First-principles data

ordered InSbSe₀.₅Te₂.₅ [R3m] by SevenNet-0+D3(BJ) (machine-learned potential) → GH 7.18 GPa, E_Hill 20.34 GPa, second-order elastic constant C11 57.54 GPa, second-order elastic constant C12 40.78 GPa, second-order elastic constant C13 32.04 GPa, second-order elastic constant C33 45.38 GPa